We ran r2SCAN+rVV10 on a Dy2ZnS4(111) slab [Pnma] and found that its surface energy is 0.86 J/m².

We ran r2SCAN+rVV10 on the (010) surface of Cs5ReO6 [C2/m] and found that its surface energy is 0.34 J/m².

When a Cs2KMoF6(111) slab [Fm-3m] is calculated with r2SCAN+U, the surface energy is 0.37 J/m².

We ran DFT-PBEsol on a LaPd5(30-31) slab [P6/mmm] and found that its surface energy is 1.56 J/m².

When a HfSi2O6(110) slab [C2/c] is calculated with DFT (r2SCAN), the surface energy is 1.02 J/m².

We ran r2SCAN+rVV10 on a SrSnGeO5(110) slab [P-1] and found that its surface energy is 0.88 J/m².

We ran DFT (r2SCAN) on a Sc2SnTe4(101) slab [Pnma] (remark: may be polar) and found that its surface energy is 0.39 J/m².

We ran DFT (r2SCAN) on an ErNiSn(100) slab [Pnma] (non-spin-polarized) and found that its surface energy is 1.42 J/m².

We ran DFT (r2SCAN) on a Ge3Sb4O12(110) slab [I-43d] and found that its surface energy is 0.68 J/m².

When a (01-12)-oriented surface of tricalcium aluminate (Ca3Al2O6) [R-3] is calculated with DFT (r2SCAN), the surface energy is 1.25 J/m².

When a Ga4S(101) slab [I4/m] is calculated with r2SCAN+rVV10 (remark: perhaps lowered by a distortion), the surface energy is 0.00 J/m².

When the (01-12) surface of Sr2Rh3Zn [R-3m] is calculated with DFT (r2SCAN), the surface energy is 1.09 J/m².

When a HfTaB2(111) slab [Amm2] is calculated with DFT (r2SCAN), the surface energy is 3.07 J/m².

When the (331) surface of Ni2MnIn [Fm-3m] is calculated with DFT (r2SCAN), the surface energy is 1.59 J/m².

We ran DFT (r2SCAN) on the (041) surface of CaCuIn2 [Cmcm] and found that its surface energy is 0.81 J/m².

We ran DFT (r2SCAN) on a BaCdGa3(112) slab [I-4m2] and found that its surface energy is 0.74 J/m².

We ran DFT (r2SCAN) on a half-Heusler CoMnTe(211) slab and found that its surface energy is 1.20 J/m².

We ran DFT (r2SCAN) on a (111)-oriented surface of arsenic pentasulfide (As2S5) [Fdd2] (remark: may be polar) and found that its surface energy is 0.20 J/m².

We ran DFT (r2SCAN) on the (0001) surface of TaNb3In2C2 [P3m1] and found that its surface energy is 1.86 J/m².

We ran DFT (r2SCAN) on a CsAlTiO4(130) slab [Imm2] (remark: may be polar) and found that its surface energy is 0.96 J/m².

When a Hf4PdCu(131) slab [Cmmm] is calculated with DFT (r2SCAN), the surface energy is 1.84 J/m².

When an AgInGeSe4(114) slab [I-4] is calculated with DFT (r2SCAN), the surface energy is 0.49 J/m².

When an InSb3Se6(100) slab [P2_1/m] is calculated with r2SCAN+rVV10, the surface energy is 0.18 J/m².

When the (001) surface of Li2ZnSiTe4 [I-42m] is calculated with DFT (r2SCAN), the surface energy is 0.37 J/m².